Within PBEsol+DMFT, a neutral Hf vacancy in HfFe5 (space group F-43m) (24-atom cell) is found to have a largest lasting moment of a d shell in the paramagnet of 2.551 μB and a largest instantaneous moment of a d shell of 2.783 μB.

The Hf_Ti defect in TiV3 (space group Fm-3m) (1 in 8) was studied in PBEsol+DMFT, where its largest lasting moment of a d shell in the paramagnet equals 0.640 μB and its largest instantaneous moment of a d shell equals 2.036 μB.